First-principles data

Within DFT-LDA, K2SiBr6 (I4/m) is found to have a volume per atom of 27.0 Å³/atom.

ordered In$_{0.5}$Al$_{0.5}$P$_{0.5}$As$_{0.5}$ (P3m1) was studied in DFT-LDA, where its volume per atom equals 23.4 Å³/atom.

lead hafnate (Ima2) (+3% shear deformation between [001] and [010]) was studied in HSE06 hybrid DFT, where its electron effective mass m* equals 0.41 m₀.

Au$_2$LiF$_4$ (Fd$\bar{3}$m) was studied in r2SCAN meta-GGA, where its E$_f$ equals -1.23 eV per atom.